Within LAK on r2SCAN geometries, a Zn atom (neighbours O at 1.92, 1.96, 1.99 and 2.20 Å; H at 1.68 Å; nearest metal Ga at 2.99 Å; 1.68 Å from the defect) at interstitial H (charge 0; as H on metal; nearest metals Zn at 1.7 Å, Ga at 2.1 Å, Ga at 2.6 Å, In at 2.9 Å and In at 3.3 Å) in amorphous InGaZnO4 (cooled at 3 K/ps) (remark: a learned potential made the glass; the structure isn't a minimum in HSE06; the isotropic part lacks core polarization; this form is never the stable one in HSE06) is found to have an isotropic ⁶⁷Zn hyperfine coupling of -65.0 MHz, a principal ⁶⁷Zn hyperfine value (smallest in size) of -45.4 MHz, a principal ⁶⁷Zn hyperfine value (middle in size) of -59.8 MHz and a principal ⁶⁷Zn hyperfine value (largest in size) of -89.8 MHz.